Compound	Space group	System	Functional	Remark	Result
niobium nitride	P-6m2	dissolved In, chemical potentials bounded by the elemental phases or spontaneous vacancy formation, competing compounds not considered	optB86b-vdW on r2SCAN geometries	the same calculation in r2SCAN missed its lab check	equilibrium activation energy of diffusion by Nb vacancies, from its most stable site (Nb-rich) 6.33 eV; equilibrium activation energy of diffusion by N vacancies, from its most stable site (Nb-rich) 8.88 eV; equilibrium activation energy of diffusion by Nb vacancies, from its most stable site (N-rich) 3.66 eV; equilibrium activation energy of diffusion by N vacancies, from its most stable site (N-rich) 16.89 eV
bare InP(110)	-	S atom (in F3S, which has no bond to the surface; bonded to 3 F) of reacted SF6 (split into F3S (with no bond to the surface), 2 × F (on In) and F (on P)), coverage 0.68 per nm²	r2SCAN on r2SCAN+rVV10 geometries	other products may be lower	Bader charge of S (ground state) 2.64 e